First-principles data

harmonic transition-state theory on rev-vdW-DF2 gives the reaction Ru(EtCp)* + H* → Ru* + EtCpH* on Ru(0001) (EtCpH: 1-ethylcyclopentadiene) (remark: this method missed its lab check on barriers; the saddle has no imaginary mode on a rigid slab; the saddle is only one stage's, and another may be higher; DFT didn't follow the whole path) a log10 of the forward rate constant in s⁻¹ (200 °C, per site at unit coverages) of -5.5, a log10 of the forward rate constant in s⁻¹ (300 °C, per site at unit coverages) of -2.6, a log10 of the forward rate constant in s⁻¹ (400 °C, per site at unit coverages) of -0.5 and a log10 of the backward rate constant in s⁻¹ (300 °C, per site at unit coverages) of 5.4.